Computed values

Task: estimate the GGA-PBE result for Li4C2S5O (space group P1) (remark: doubtful).
Answer: electron effective mass 3.08 electron masses

Task: estimate the GGA-PBEsol result for La2LuScO6 (lanthanum lutetium scandium oxide) (space group Pm).
Answer: electron effective mass 0.64 electron masses

Q: What does GGA-PBE give for V substituting for Hg in cinnabar HgTe (space group P3121) (1 in 12)?
A: The substitution energy is 0.46 eV.

Q: What does r2SCAN+D3(BJ)-ATM give for ZrTi5N6 (zirconium titanium nitride) (space group C2/m)?
A: The density of states within about 0.4 eV of the Fermi level is 0.415 states/eV per atom.

Q: What does r2SCAN+SOC give for NbMoS2Se2 (space group P-6m2)?
A: The density of states within about 0.4 eV of the Fermi level is 0.368 states/eV per atom.

Task: estimate the LDA result for LaIr3 (space group R-3m).
Answer: volume 17.9 Å³ per atom

Task: estimate the GGA-PBE result for a Hf3TiC2N2(1 1 0) slab (space group P4mm) (t_film = 6.8 Å).
Answer: mean distance to the nearest neighbour 2.178 Å, distance between the film's outermost nuclei 4.738 Å and shortest distance between two atoms 2.020 Å

Task: estimate the PET-MAD-S 1.6+D3(BJ) (machine-learned potential) result for a sheet of Mg2SnBr6 (space group C2/m) (1 layer).
Answer: cleavage energy 0.18 J/m²